First-principles data

We ran r2SCAN on a neutral P vacancy in Ga₇P₂As₅ (space group #119) (28-atom cell, from the pure elements) and found that its formation energy is 3.38 eV.
We ran MVS on NbPtCu2Ni2 (space group Imm2) and found that its calculated E_gap is 0.00 eV.
When a Ni substitutional on Zn in Sr₃ZnN (space group #166) (1 in 7) is calculated with PBEsol, the substitution energy is 1.12 eV.
We ran r2SCAN on N substituting for O (1-fold site) in PbVO3 (space group P4mm) (8.33% N) and found that its average DOS within approximately ±0.4 eV of the Fermi level is 0.105 states/eV per atom, its spin polarisation of the electronic states near the Fermi level is 74.06 %, its total magnetization of the cell is 3.001 μ_B and its largest atomic spin magnetic moment is 1.005 μ_B.
We ran r2SCAN+rVV10 on a Fe substitutional on Nb in VNb₂TaO₈ (space group #10) (1 in 4) and found that its average DOS within approximately ±0.4 eV of the Fermi level is 0.214 states/eV per atom, its spin polarisation of the electronic states near the Fermi level is 35.13 %, its total magnetization of the cell is 9.081 μ_B and its largest atomic spin magnetic moment is 3.532 μ_B.
When a neutral N interstitial defect in Sr₃CaAl₈ (space group #156) (36-atom cell, from the pure elements) is calculated with BEEF-vdW (remark: doubtful: it includes the strain energy of another functional's geometry), the formation energy is -0.65 eV.
When a (110) thin film of TaPt₅ (about 14 Å thick ({311} on the underlying cubic axes)) is calculated with vdW-DF-C09, the average DOS within approximately ±0.2 eV of the Fermi level is 0.642 states/eV per atom.
When the (100) face of SrPdAgAs₂ (space group #129) (6.6 Å film) is calculated with HSE06 (remark: doubtful: it includes the strain energy of another functional's geometry), the surface energy is 0.88 J m⁻².